Computed values

addition reaction OsO4 + HI → OsO3(OH)I in the gas phase
functional: ωB97X-D3(BJ)
q_Hirshfeld(Os) in the first reactant: 0.97 e
d(H–I) of the reacting bond in the second reactant: 1.61 Å
Mayer bond order in reactant 2 of the H–I bond involved in the reaction: 0.99